DFT results

Q: What does LAK give for MoTaN (P4/nmm, no. 129) (crystal structure from r2SCAN) (remark: the lattice has imaginary phonons at 295 K in one or more functionals)?
A: The v$_{F}$ (Fermi-surface average) is 8.16 ×10⁵ m/s.

Q: What does HSE06 + transition-state theory with r2SCAN prefactors give for amorphous In$_{2}$O$_{3}$ with an O vacancy (N = 180 atoms, sample 7) (remark: a learned potential made the glass; not checked against measurements; corrected for the glass's own relaxation)?
A: The diffusion activation energy of the defect (charge state +2, 100–400 °C) is 1.65 eV and the common logarithm of the pre-exponential diffusion constant D₀ in cm² s⁻¹, charge state +2, 100 to 400 °C is 0.3.